Computed values

GGA-PBEsol run on monoclinic GeSiN₂O (Cm), Al replacing Si, with 25% aluminum finished: cell length a = 5.705 Å, lattice parameter b = 9.286 Å, lattice parameter c = 5.064 Å, average nearest-neighbor distance at the 4-coordinate dopant site = 1.827 Å, ΔV/V (per-atom volumes) = 3.761 %
GGA-PBE run on Ti₂WSi₆, slab cut parallel to the (100) plane, thickness ≈ 8 Å, indexed as {001} in the underlying tetragonal cell finished: density of states within about 0.2 eV of the Fermi energy = 0.466 states/eV per atom
PET-OMat-S (machine-learned potential) run on cubic PdS₂, Te replacing S, 1/16 substitution finished: substitutional energy = 0.26 eV
GGA-PBE run on monoclinic In₅GaAs₆ (Cm) (remark: doubtful) finished: Debye temperature ΘD from the average sound velocity = 226.6 K
GGA-PBE run on hexagonal WCu₅ (P6₃22) finished: atomic volume = 12.8 A^3/atom
GGA-PBE run on trigonal YScAlN₃(112̄0) surface (P3m1), thickness t = 6.4 Å finished: ionization energy = 3.14 eV
HSEsol run on Ti2ZrS6 (P-3m1), neutral S vacancy (site 1 of 3), 36-atom cell (remark: doubtful: the moment doesn't fit the electron count, so bands are partly filled on this k-mesh) finished: calculated energy separation between the highest filled and lowest empty states = 0.000 eV, total spin magnetic moment of the cell = 1.499 μB, highest spin moment of any atom = 0.189 μB
GGA-PBE run on rhombohedral YAlO₃ (R3̄c), N replacing O, with 16.7% nitrogen finished: total spin magnetic moment of the cell = 1 μB, highest spin moment of any atom = 0.519 μB